{"compound": "Fr₂NaRhF₆", "space_group": "Fm3̄m", "system": "Cd_Na center, 1 out of 4", "method": "r²SCAN", "net spin moment of the cell [μB]": 1, "largest spin moment on one atom [μB]": 0.244}
{"compound": "Pd₅Te₂", "space_group": "C2/m", "system": "(100) face, slab thickness = 12.4 Å", "method": "PBEsol", "remark": "doubtful: the cells may differ in a second way, such as a distortion that only some of them made, so their differences needn't come from the stated change", "surface energy [J/m²]": 1.2}